First-principles data

When Al(C₂H₅)₃* + RuF₅* → Al(C₂H₅)₃F* + RuF₄* on RuAl(110) (Al/Ru termination) is calculated with optB88-vdW//rev-vdW-DF2 (remark: the same calculation in rev-vdW-DF2 missed its lab check; further bonds break past the saddle), the ΔE‡ from the separately adsorbed reactants is 0.50 eV.

We ran detailed balance with unit sticking on r²SCAN+rVV10//rev-vdW-DF2 on AlH2(EtCp) adsorbed on Al-terminated NiAl(100) (remark: the same calculation in rev-vdW-DF2 missed its lab check on binding energies; an adsorbate's ring lies on the surface, and has nearly left its metal) and found that its log10 of the desorption rate constant in s⁻¹ at 200 °C is -19.9, its log10 of the desorption rate constant in s⁻¹ at 300 °C is -12.8 and its log10 of the desorption rate constant in s⁻¹ at 400 °C is -7.9.

We ran r²SCAN on HSE06 geometries on a Hf_{Y} center in cubic Y₂O₃ (charge 0, spin 1/2, on the Y site with 6 O at a mean 2.28 Å, about C1 symmetry, nucleus: Y with 6 O at 2.27 to 2.36 Å, 3.82 Å from the atom with the most spin) and found that its spin density integrated over the atom's Voronoi cell is 0.121 electrons.

We ran PBEsol on HSE06 geometries on the Mo_{In}–N_{O} complex in c-In₂O₃ (charge +1, spin 1/2, on the In site with 6 O at a mean 2.19 Å, about C1 symmetry, nucleus: O with 1 Mo at 2.00 Å and 3 In at 2.27 Å, 2.0 Å from the atom with the most spin) (remark: not a gapped ground state in this method) and found that its ¹⁷O isotropic hyperfine coupling constant is -6.22 MHz, its anisotropic ¹⁷O hyperfine coupling constant b (A∥ = a + 2b) is -4.46 MHz, its electric quadrupole interaction constant eQV_zz/h of O-17 is 1.59 MHz and its spin density integrated over the atom's Voronoi cell is 0.038 electrons.

When the Al_{Si}–C_{Si} complex in α-quartz SiO₂ in P3₂21, trigonal (most favourable atomic arrangement for each defect charge) is calculated with r2SCAN (remark: not checked against measurements), the minimum principal component of the elastic dipole tensor, charge state -1, Fermi level at the valence band maximum (positive for expansion) is -6.6 eV, the intermediate principal component of the defect elastic dipole in charge state -1, Fermi energy at the valence-band maximum, positive for a defect that expands the host is -4.8 eV and the maximum principal elastic dipole, charge -1, EF − E_VBM = 0 (positive for expansion) is 0.4 eV.

We ran RPBE + transition-state theory with a kT/h prefactor on near-interface V_O, SiO₂ on Si-strained Si₀.₇₅Ge₀.₂₅(110) (0.1 Å into the Si0.75Ge0.25 from interface 1, total charge 0, reaction: Si-Si + H2O → Si-OH + H-Si) (remark: one path at one site in one model; an end point may not be fully relaxed; not checked against measurements) and found that its log10(kf/s⁻¹) with zero-point energy correction at 125 °C is -3.2, its log10(kf/s⁻¹) with zero-point energy correction at 400 °C is 3.6, its base-10 logarithm of the reverse rate constant (s⁻¹) including zero-point energy at 125 °C is -8.4 and its base-10 logarithm of the reverse rate constant (s⁻¹) including zero-point energy at 400 °C is 0.5.

We ran DD-r²SCAN on Pt on Zr's site in monoclinic ZrO2 in P21/c (net spin 1 μB at charge -3 and 0 μB at charge -4, in a metastable form at charge -3) (remark: it has rearranged away from the named sites; one charge is never the lowest (negative U); such barriers missed their lab check, and real ones can be far lower) and found that its classical electron capture barrier at charge -3 from the configuration coordinate diagram is 0.05 eV and its Marcus barrier height for electron trapping at the defect with charge -3 is 0.06 eV.

We ran r²SCAN+rVV10 + spin-orbit coupling on isolated bromine adatom on an unsupported 2H-MoSe₂ monolayer (remark: such values missed their lab check) and found that its donor level (+1/0) above Ev is -0.18 eV, its donor level (+1/0) below Ec is 1.64 eV, its CTL (+1/0) w.r.t. vacuum is -5.66 eV, its acceptor level (0/-1) above Ev is 0.74 eV, its acceptor level (0/-1) below Ec is 0.73 eV and its CTL (0/-1) w.r.t. vacuum is -4.74 eV.

When N_O near the a-SiO₂/a-InGaZnO₄ interface (a-SiO₂ side, 0.3 Å from interface 1, local coordination 1 In + 1 Si + 1 Zn) is calculated with r2SCAN (remark: one site in one model; shallow levels aren't counted; includes a wider rearrangement of the stack; a more oxidized form may be more stable; its depth differs with its charge), the preferred charge state for a Fermi level at the valence band top of amorphous InGaZnO₄ is 5 e and the most stable charge state when EF lies at the CBM of a-InGaZnO₄ is -1 e.

We ran PW6B95-D3(BJ)//ωB97X-D3(BJ) on the gas-phase reaction SiCl(CH₃)₃ + PH₃ → CH₃SiCl(CH₃)PH₂ + CH₄ and found that its ΔH_rxn at 298 K is -19.1 kJ/mol.

We ran r2SCAN on a C_{Al} center in α-Al₂O₃ in R3̄c, rhombohedral (total spin moment of 1 μB in the -2 charge state and 2 μB in the -3 charge state) (remark: one charge is never the lowest (negative U); the spin is unsure; such values missed their lab check) and found that its PL FWHM (0 K, hole capture, initial charge -3) is 0.68 eV.

When an In atom (bonded to 5 O and 1 H; to 5 O without the defect; 1.99 Å from the defect) at an O vacancy holding one H (charge -1; as H on metal; the missing O was bonded to 1 In and 2 Ga; nearest metals Ga at 1.6 Å, Ga at 1.6 Å, In at 2.3 Å, In at 3.4 Å and Ga at 3.6 Å) in amorphous In-Ga oxide (In:Ga = 1:1) is calculated with HSE06 on r²SCAN geometries (remark: such values missed their lab check, which had only other elements; a learned potential made the glass; metals trap two of the electrons, and in HSE06 such forms are almost never as stable as charge +1), the quadrupole coupling constant C_Q of ¹¹⁵In is -289 MHz.

When H_i defect in amorphous In-Ge oxide, cation ratio In:Ge = 5:1 (averaged across samples, EF at the CBM, relative to half the H₂ energy) is calculated with r2SCAN (remark: a learned potential made the glass; the activation energy is too high, to judge by measurements on In-Ga-Zn oxides), the ΔEf(min) + ΔEm(long-range) for charge state +1 is -0.38 eV.

When a surface Hf atom (bonded to 4 O, 2 F and H, and to C of the adsorbate; 1.0 Å below the adsorbate-free surface's top heavy atom) beside intact adsorbed ZnEt2 on fluorinated m-HfO₂(001) with 7.6 bridging F/nm² (adsorption density 0.95 nm⁻²) is calculated with PBEsol ΔSCF on r²SCAN+rVV10 geometries (remark: its lab check passed, but had no case like this; one of several forms of this termination; the surface is metastable, as it has a lower form; less sure for a transition metal in a compound), the Hf 4f7/2 BE shift from the substrate signal is 0.16 eV.

We ran r2SCAN on Mg-segregated Cu(111)/W(110) coincidence interface (substitutional solute, most open Cu site, 1.11 nm² of interface per solute atom, 10:8 commensurate surface cells, in-plane rotation 5.3°, tungsten strained -0.3% and -2.3%) (remark: not checked against measurements; an idealized interface, with no sites tried inside the W) and found that its solute segregation energy, referenced to a substitutional site in bulk Cu (negative values favour segregation) is 0.09 eV.

When an additional Cl atom in a-Ta₄N₅ (one simulated sample, most stable site, local environment of Ta at 2.41, 2.74, 2.81 and 2.99 Å, neglecting zero-point motion) is calculated with PBEsol on rescaled r²SCAN geometries (remark: not checked against measurements; a most stable site has a host atom moved to another place, and a lower one may have been missed; a learned potential made the glass), the E_sol (most stable site, per atom, vs. Cl₂ gas) is -1.65 eV.

We ran RPBE//r²SCAN+rVV10 on the etch step (*N)SiF3 + Cl2(g) → *NCl + SiClF3(g) (Cl2 breaking the last Si-N back bond; once the site has reacted with 2 HF; the site also has a dative bond) on β-Si3N4(0001) with 6.0 NH2 and 6.0 NH per nm² (1.50 nm² cell) (remark: not checked against measurements; other bonds change too; the reference surface relaxed to a lower form) and found that its overall reaction energy (isolated reactants to isolated products) is -0.19 eV.

When a surface N atom (bonded to 2 H and Si, and to B of the adsorbate; level with the adsorbate-free surface's top heavy atom) beside intact adsorbed BF3 on (NH₂ + H)/Si(100)-(2×1) (one pair per dimer, all NH₂ on one side of the row) (adsorption density 0.85 nm⁻²) is calculated with r²SCAN+rVV10, the interatomic distance between bonded N and H atoms is 1.02 Å, the interatomic distance between bonded N and Si atoms is 1.85 Å and the N–B bond length to the adsorbate is 1.61 Å.

We ran harmonic transition-state theory on r²SCAN+rVV10//rev-vdW-DF2 on the reaction Al(CH3)(Cp)* → Al(Cp)* + CH3* on Al/Ir-terminated IrAl(110) (remark: the same calculation in rev-vdW-DF2 missed its lab check on barriers; an adsorbate's ring lies on the surface, and has nearly left its metal) and found that its log10(k1/s⁻¹), forward step, T = 200 °C is -5.4, its log10(k1/s⁻¹), forward step, T = 300 °C is -2.3 and its log10(k1/s⁻¹), forward step, T = 400 °C is 0.0.

When the aqueous oxidation of the Si-B bond of SiF3-BH3⁻ (a cluster model of boron-doped silicon) by peracetic acid (concerted oxidation pathway, an alternative to the lowest one located, 3 additional explicit waters, etchant concentration 1 mol/L) is calculated with r²SCAN-D4/SMD//B3LYP-D4 (remark: this method missed its lab check), the Gibbs free energy of activation ΔG‡ at 25 °C for the greatest climb from the reactants or any previously reached minimum is 63.8 kJ/mol.

We ran r²SCAN with HSE06 band edges on a Ce_{In} center in InAl₇N₈ (indium aluminum nitride) in Cm, monoclinic (ordered phase of the alloy) (remark: a further charge may be stable; not checked against measurements) and found that its upper limit of the stable charge-state range is 1 e and its lowest thermodynamically stable charge state is 0.00 e.

When the reaction Ca-O + NH3 → Ca-NH2 + H-O of one molecule with one Ca-O bond in vitreous CaMgSi₂O₆ (one 2.31 Å Ca–O bond picked for a low transition state and a low product, attacked Ca bonded to 6 O, leaving O bonded to 1 Si and 2 Ca at 108° and 132° to the bond) is calculated with r²SCAN+rVV10 (remark: a learned potential made the glass; the attacked bond doesn't fully break), the computed E_LUMO − E_HOMO at Γ for the TS cell is 3.76 eV and the computed HOMO–LUMO gap of the product cell at Γ is 3.75 eV.

We ran rev-vdW-DF2 on interstitial H inside the layer in free-standing monolayer 1T-ZrSe2 (remark: a shallow level, mostly set by the cell's size; depends on the cell's size; the same atoms are lower as another defect; one charge is never the lowest in HSE06 (negative U); such values missed their lab check) and found that its acceptor level (0/-1) above Ev is 0.14 eV, its acceptor level (0/-1) below Ec is 0.31 eV and its CTL (0/-1) w.r.t. vacuum is -5.62 eV.

When the reaction Zr(MeCp)* + H* → Zr* + MeCpH* on Si-terminated ZrSi2(021) (axes c < a < b) (MeCpH: 1-methylcyclopentadiene) is calculated with rev-vdW-DF2 (remark: this method missed its lab check; the path's real top is probably higher; only an estimate, as no saddle converged), the ΔE‡ from the separately adsorbed reactants is 3.06 eV.

We ran DD-r²SCAN on As on Si's site next to Sc on Si's site in 4H-SiC in P63mc (on the hexagonal site of Si and the quasi-cubic site of Si, net spin 1 μB at charge +1 and 0 μB at charge 0) and found that its donor level (+1/0) above Ev is 0.37 eV and its donor level (+1/0) below Ec is 3.13 eV.

We ran rev-vdW-DF2 on the band of the N-C stretch of CH3 bonded to N (mixed with the C-C stretch of CH3 bonded to C; the 3rd highest in wavenumber of 3 such; 3 modes per cell) at the reacting site after the step Hf(NEtMe)4 → Hf(NEtMe)3* + NEtMe* on bare Ge(100), with buckled dimers (p(2×2)) (1.3 nm² cell) (remark: the product may have lower forms) and found that its average length of the stretching bonds is 1.473 Å.

When an O atom (bonded to 2 In, 1 Ga and 1 Zn; 2.90 Å from the defect) at interstitial H (charge -1; as a hydroxyl; nearest metals Ga at 2.4 Å, In at 2.5 Å, Ga at 2.5 Å, Zn at 2.6 Å and Zn at 2.6 Å) in amorphous mixed oxide of indium, gallium and zinc in the atomic proportions 5:1:6 is calculated with r2SCAN (remark: such values missed their lab check; a learned potential made the glass; it may ionize in a larger cell; metals trap two of the electrons, and in HSE06 such forms are almost never as stable as charge +1; includes a lasting rearrangement of the glass), the ¹⁷O C_Q is -1.75 MHz and the EFG asymmetry parameter η is 0.57.

When a recoiling Se atom in WSe₂ (tungsten selenide) (2H phase, one run with a 51.4 eV PKA bonded to 3 W atoms, 150-atom cell at 0 K, r2SCAN+rVV10 lattice constants, PKA launched ~3° off [101̄0] and 65° from the vector to a bonded neighbour, aimed 1.5 Å wide of the W atom 3.9 Å in front) is calculated with PBEsol on r²SCAN geometries (remark: not checked against measurements), the highest potential energy of any trajectory frame, referenced to the ideal crystal is 37.34 eV.

We ran PBE0-D3(BJ)//ωB97X-D3(BJ) on the gas-phase reaction NbCl₂F₃ + HCl → NbCl₃F₂ + HF (remark: the same calculation in ωB97M-V missed its lab check on activation energies; the saddle lies below the separated products) and found that its enthalpic barrier at 298 K from infinitely separated reactants along the singlet reaction path is 18.5 kJ/mol.

We ran LAK + defect scattering theory on the Cᵢ–Va_{Lu} complex in LuSi (lutetium silicide) in Cmcm, orthorhombic (in a hole beside the vacant site) (remark: not checked against measurements; probably only metastable against splitting into two defects) and found that its average residual resistivity per at.% over crystal directions, dilute limit is 77.5 μΩ cm per at.%.

When an O atom (bonded to 3 In and 1 Ga; to 2 In and 1 Ga without the defect; 2.85 Å from the defect) at interstitial H (charge -1; as a hydroxyl; nearest metals Ga at 2.5 Å, Ga at 2.6 Å, In at 2.6 Å, Ga at 2.8 Å and In at 2.8 Å) in In-Ga-O in the amorphous phase (In:Ga at. ratio 1:2) is calculated with r2SCAN (remark: not checked against measurements; a learned potential made the glass; metals trap two of the electrons, and in HSE06 such forms are almost never as stable as charge +1; includes a lasting rearrangement of the glass; without the cell's charged background, about 0.2 eV higher per unit of positive charge; with the core hole its sign may differ), the O 1s binding energy shift in the initial-state approximation, relative to the O mean in the pristine film is 0.45 eV and the initial-state contribution to the O 1s binding energy shift, referenced to the same atom with no defect present is 0.18 eV.

We ran LAK on r²SCAN geometries on an O atom (bonded to 2 In and 2 Zn; 2.99 Å from the defect) at an O vacancy holding one H (charge -1; as H on metal; the missing O was bonded to 3 In and 1 Zn; nearest metals In at 1.6 Å, In at 2.0 Å, Zn at 2.3 Å, In at 2.7 Å and In at 3.6 Å) in In-Zn-O in the amorphous phase (In:Zn at. ratio 1:3) (remark: such values missed their lab check; a learned potential made the glass; it may ionize in a larger cell; metals trap two of the electrons, and in HSE06 such forms are almost never as stable as charge +1) and found that its ¹⁷O C_Q is 2.58 MHz.